Simulation summary

r2SCAN run on monoclinic (P21/c) HfO2 with Sc on 6.25% of the cation sites and compensating vacancies on 1.56% of the O sites, clamped to the polar phase's (111) plane at +3% biaxial strain, in its own lowest orientation, one quasi-random Hf30Sc2O63 cell (remark: not checked against measurements) finished: average low-frequency dielectric constant at constant strain = 18.7, static κ normal to the film at fixed strain, with the long axis about 55° and the 2-fold axis about 55° off the film normal and the normal in the obtuse angle = 18.7, mean high-frequency relative permittivity = 4.62, lowest eigenvalue of the clamped static dielectric tensor = 15.4, ε2^S (static, ε1^S ≤ ε2^S ≤ ε3^S, principal values) = 19.3, largest principal static dielectric constant at fixed strain = 21.4
PBEsol run on polar orthorhombic (Pca21) HfO2, (111) film at 0% biaxial strain (remark: not checked against measurements) finished: average low-frequency dielectric constant at constant strain = 22.3, out-of-plane static dielectric constant at fixed strain = 22.3, mean high-frequency relative permittivity = 5.14, εaa(0) at fixed strain, a being the long axis = 19.9, ε22(0), electronic plus ionic, at fixed strain = 24.7, ε33^S (static, polar axis c) = 22.2
PBEsol run on perovskite SrTiO3 with 1 Ba for Sr in 4 formula units, (001) film at +1% biaxial strain, space group Pmm2, pseudocubic axes a ≤ b, single domain at 0 K and fixed strain (remark: the same calculation in r2SCAN+rVV10 missed its lab check; for one orientation of the dopants; the cell is polar, so this may be a frozen ferroelectric's response; its symmetry isn't settled; omits the quantum motion that keeps real SrTiO3 non-polar) finished: ⟨εs⟩ = 130, static out-of-plane permittivity = 235, total (electronic + ionic) dielectric constant along a = 77.6, zero-frequency dielectric constant for E ∥ b = 77.6, static dielectric constant along c = 235
PBEsol run on polar orthorhombic (Pca21) Hf0.5Zr0.5O2, (011) film at 0% biaxial strain, one quasi-random Hf16Zr16O64 cell (remark: not checked against measurements) finished: average low-frequency dielectric constant at constant strain = 24.2, out-of-plane static dielectric constant at fixed strain = 25.7, mean high-frequency relative permittivity = 5.33, εaa(0) at fixed strain, a being the long axis = 21.3, ε22(0), electronic plus ionic, at fixed strain = 26.8, ε33^S (static, polar axis c) = 24.6
LDA run on polar orthorhombic (Pca21) ZrO2 with Ba on 3.12% of the cation sites and compensating vacancies on 1.56% of the O sites, (001) layer biaxially strained by -3%, one Zr31BaO63 quasirandom cell, no configurational averaging (remark: not checked against measurements) finished: average low-frequency dielectric constant at constant strain = 23.4, out-of-plane static dielectric constant at fixed strain = 27.3, mean high-frequency relative permittivity = 5.50, εaa(0) at fixed strain, a being the long axis = 19.7, ε22(0), electronic plus ionic, at fixed strain = 23.3, ε33^S (static, polar axis c) = 27.3
r²SCAN+rVV10 with PBEsol's Born charges and ε∞ run on Ruddlesden–Popper (RP) compound Sr3Ti2O7, single-domain I4/mmm phase at 0 K, (001) thin film with +0.5% in-plane biaxial strain, axes as in the undistorted RP cell, a ≤ b, strain held fixed (remark: this method missed its lab check) finished: ⟨εs⟩ = 164, static out-of-plane permittivity = 26.8, total (electronic + ionic) dielectric constant along a = 233, zero-frequency dielectric constant for E ∥ b = 233, static dielectric constant along c = 26.8
PBEsol run on Y–Ga co-doped polar o-phase ZrO2 (Pca2_1) with Y on 3.12% and Ga on 3.12% of cation sites, compensated by vacancies on 1.56% of O sites, zero stress, one Zr30YGaO63 special quasirandom structure (SQS) finished: average low-frequency dielectric constant at constant strain = 27.4, εaa(0) at fixed strain, a being the long axis = 22.8, ε22(0), electronic plus ionic, at fixed strain = 28.5, ε33^S (static, polar axis c) = 30.8
LDA run on Gd-doped tetragonal (P42/nmc) ZrO2 with Gd on 12.5% of cation sites and compensating vacancies on 3.12% of O sites, Zr28Gd4O62 SQS supercell, one configuration, matched to the polar phase's (111) plane at +2% biaxial strain, own lowest-energy orientation (remark: the same calculation in r2SCAN+rVV10 missed its lab check; the tetragonal cell is distorted, and is tetragonal only on average) finished: average low-frequency dielectric constant at constant strain = 35.7, static permittivity normal to the film at fixed strain, with its fourfold axis at about 55° to the film's normal = 25.9, lowest eigenvalue of the clamped static dielectric tensor = 25.4, ε2^S (static, ε1^S ≤ ε2^S ≤ ε3^S, principal values) = 35.6, largest principal static dielectric constant at fixed strain = 46.1
PBEsol run on P21/c ZrO2, film constrained in plane to the (111) net of the polar phase, biaxially strained by -1%, in its own energetically favored orientation (remark: not checked against measurements; the monoclinic phase is strongly distorted) finished: average low-frequency dielectric constant at constant strain = 24.1, εr,⊥ (static, clamped), long axis ~55° and twofold axis ~55° to the film's normal, normal within its acute angle = 22.5, mean high-frequency relative permittivity = 5.29, lowest eigenvalue of the clamped static dielectric tensor = 17.6, ε2^S (static, ε1^S ≤ ε2^S ≤ ε3^S, principal values) = 23.7, largest principal static dielectric constant at fixed strain = 31.0
PBEsol run on Hf0.5Zr0.5O2, tetragonal, S.G. P42/nmc, 6.25% of cation sites occupied by Sn, Hf15Zr15Sn2O64 SQS supercell, one configuration, matched to the polar phase's (001) plane at 0% biaxial strain, own lowest-energy orientation (remark: the same calculation in r2SCAN+rVV10 missed its lab check) finished: average low-frequency dielectric constant at constant strain = 70.8, out-of-plane static dielectric constant (constant strain, c axis in plane) = 99.0, lowest eigenvalue of the clamped static dielectric tensor = 18.5, ε2^S (static, ε1^S ≤ ε2^S ≤ ε3^S, principal values) = 91.4, largest principal static dielectric constant at fixed strain = 102.3
r2SCAN run on polar orthorhombic (Pca21) Hf0.5Zr0.5O2 with B on 12.5% of the cation sites and compensating vacancies on 3.12% of the O sites, zero stress, one Hf14Zr14B4O62 special quasirandom structure (SQS) finished: average low-frequency dielectric constant at constant strain = 22.7, εaa(0) at fixed strain, a being the long axis = 18.8, ε22(0), electronic plus ionic, at fixed strain = 23.1, ε33^S (static, polar axis c) = 26.2
PBEsol run on monoclinic (P21/c) ZrO2 where Al and Gd occupy 6.25% and 6.25% of the cation sites and compensating vacancies occupy 3.12% of the O sites, zero stress, one Zr28Al2Gd2O62 special quasirandom structure (SQS) finished: average low-frequency dielectric constant at constant strain = 20.5, lowest eigenvalue of the clamped static dielectric tensor = 18.2, ε2^S (static, ε1^S ≤ ε2^S ≤ ε3^S, principal values) = 20.8, largest principal static dielectric constant at fixed strain = 22.7
r²SCAN+rVV10 with PBEsol's Born charges and ε∞ run on anatase TiO2:Si (1 Si_Ti per 8 f.u.), (001)-oriented film under -2% biaxial strain, space group P-42m, axes of the ideal anatase cell with a ≤ b, single domain, 0 K, constant strain (remark: this method missed its lab check; its symmetry isn't settled) finished: ⟨εs⟩ = 29.7, static out-of-plane permittivity = 25.6, total (electronic + ionic) dielectric constant along a = 31.8, zero-frequency dielectric constant for E ∥ b = 31.8, static dielectric constant along c = 25.6
PBEsol run on polar orthorhombic (Pca21) HfO2 with Sr on 3.12% of the cation sites and compensating vacancies on 1.56% of the O sites, (001) layer biaxially strained by -3%, one Hf31SrO63 quasirandom cell, no configurational averaging (remark: not checked against measurements) finished: average low-frequency dielectric constant at constant strain = 20.4, out-of-plane static dielectric constant at fixed strain = 22.1, mean high-frequency relative permittivity = 5.11, εaa(0) at fixed strain, a being the long axis = 18.1, ε22(0), electronic plus ionic, at fixed strain = 21.0, ε33^S (static, polar axis c) = 22.1
r²SCAN+rVV10 with PBEsol's Born charges and ε∞ run on SrZrO3 crystallized in a perovskite lattice, (001) film, -3% epitaxial strain, P21/m phase, pseudocubic a ≤ b, monodomain, at constant strain and T = 0 K (remark: not checked against measurements) finished: ⟨εs⟩ = 37.0, static out-of-plane permittivity = 54.7, total (electronic + ionic) dielectric constant along a = 27.3, zero-frequency dielectric constant for E ∥ b = 28.9, static dielectric constant along c = 54.7
PBEsol run on rutile TiO2 with 1 substitutional Mg_Ti and 1 interstitial Mg in 8 formula units, lowest-energy configuration found, relaxed to zero stress, space group P1, ideal rutile axes with a ≤ b, single domain at 0 K and constant strain (remark: the same calculation in r2SCAN+rVV10 missed its lab check; undoped rutile TiO2 comes out much too soft) finished: ⟨εs⟩ = 38.0, total (electronic + ionic) dielectric constant along a = 29.5, zero-frequency dielectric constant for E ∥ b = 30.3, static dielectric constant along c = 54.3